First-principles data

Task: estimate the B2GP-PLYP-D3(BJ)//ωB97X-D3(BJ) result for gaseous In(C5Me5)Me (name: methyl(pentamethylcyclopentadienyl)indium) (remark: not checked against measurements; a structure keeps a stray imaginary mode).
Answer: adiabatic electron affinity (the anion is rearranged) 1.65 eV and anion vertical detachment energy (the anion is rearranged) 2.32 eV

Q: What does ωB97M-V//ωB97X-D3(BJ) give for gaseous Se (name: selenium atom) (remark: not checked against measurements)?
A: The adiabatic electron affinity is 1.98 eV.

Q: What does B2GP-PLYP-D3(BJ)//ωB97X-D3(BJ) give for gaseous BCl2(OSiMe3) (name: dichloro(trimethylsiloxy)borane) (remark: not checked against measurements; the ion is at best metastable; a dipole-bound anion wouldn't show in this basis)?
A: The adiabatic electron affinity is -0.24 eV.

Q: What does B2GP-PLYP-D3(BJ)//ωB97X-D3(BJ) give for gaseous ZrF4(thf) (name: tetrafluoro(tetrahydrofuran)zirconium) (remark: not checked against measurements; the ion is at best metastable; a dipole-bound anion wouldn't show in this basis)?
A: The adiabatic electron affinity is -0.21 eV.

Task: estimate the ωB97M-V//ωB97X-D3(BJ) result for gaseous B(tBu)Cl2 (name: (tert-butyl)dichloroborane) (remark: not checked against measurements).
Answer: adiabatic electron affinity 0.12 eV and anion vertical detachment energy 1.13 eV

Q: What does ωB97M-V//ωB97X-D3(BJ) give for gaseous CH3SiH(O)CH3 (remark: not checked against measurements)?
A: The adiabatic electron affinity is 2.98 eV.

Q: What does CCSD(T)//ωB97X-D3(BJ) give for gaseous SiHEt2 (name: diethylhydridosilicon)?
A: The adiabatic electron affinity is 1.09 eV.

Task: estimate the r2SCAN-D4//ωB97X-D3(BJ) result for gaseous Si(NiPr2) (name: (diisopropylamido)silicon) (remark: not checked against measurements; a ground state's spin is unsure; more diffuse functions might bind the anion more).
Answer: adiabatic electron affinity 0.29 eV and anion vertical detachment energy 0.35 eV